First-principles data

At the HSE06-D3(BJ)//r2SCAN+rVV10 with a ωB97M-V cluster correction level, the reaction Si-H* + GaEt3 → Si-Et* + GaHEt2 (ligand's swap with surface hydrogen) on H/Si(100)-(2×1) with one H at each end of every dimer (lateral cell size 1.18 nm²) (remark: not checked against measurements) shows an E_act (adsorbed reactants → TS) of 1.24 eV, an E(TS) − E(separated reactants) of 0.55 eV, a reverse activation energy relative to the adsorbed products of 1.31 eV and an overall activation energy (maximum energy increase from any state to any later state, including desorption) of 1.24 eV.

At the HSE06-D3(BJ)//r2SCAN+rVV10 with a ωB97M-V cluster correction level, the etch step (*Ge)2GeBr2 + H2O(g) → (*Ge)GeBr2(OH) + *GeH (H2O breaking the Ge-Ge back bond; once the site has reacted with 1 Br2) on (2×1)-reconstructed Ge(100) surface with each dimer atom capped by a single Br (1.28 nm² slab model) (remark: r2SCAN+rVV10 missed its lab check on barriers; a higher saddle may lie on the way; includes the strain of a crowded layer; one ligand starts as a bridge to another atom; other bonds change too; the saddle covers only a later part of the step) shows an E_act (adsorbed reactants → TS) of 0.60 eV, a ΔE‡ measured from the separated reactants of 0.34 eV and an overall reaction barrier, taken as the greatest climb from any state to one after it of 0.60 eV.